First-principles data

When Li$_{3}$Cu$_{2}$P$_{2}$ (P3m1) is calculated with r2SCAN, the ΔH$_{f}$ is -0.54 eV/atom. We ran r2SCAN on Au$_{2}$PbP$_{2}$ (Cmcm) and found that its ΔH$_{f}$ is -0.18 eV/atom.